{"compound": "hexagonal B3Ru7", "space_group": "P6_3mc", "method": "anisotropic Eliashberg theory in PBEsol", "anisotropic Eliashberg T_c [K]": 14.1, "observed": "superconducting temperature 2.58 K"}
{"compound": "orthorhombic BiCu", "space_group": "Pmma", "method": "anisotropic Eliashberg theory in PBEsol", "anisotropic Eliashberg T_c [K]": 1.1, "observed": "BiCu (NiAs type, P63/mmc): superconducting temperature 1.4 K"}